{"compound": "dried amorphous SiO2, with strained, exposed Si and 1.4 free OH per nm²", "system": "surface O atom (bonded to Si, and to Al of the adsorbate; 0.9 Å below the adsorbate-free surface's top heavy atom) beside reacted AlEt3 (split into C4H10Al (on O) and C2H5 (on Si)), coverage 0.69 per nm²", "method": "PBEsol ΔSCF on r2SCAN+rVV10 geometries", "remark": "its lab check passed, but had no case like this; one small patch, and a learned potential made the glass; the surface is metastable, as it has a lower form; other products may be lower", "core-level O 1s binding energy (from the vacuum level of the adsorbate-free surface, calibrated to one measured line) [eV]": 536.92, "core-level O 1s binding-energy shift (relative to the substrate's own line) [eV]": -1.26}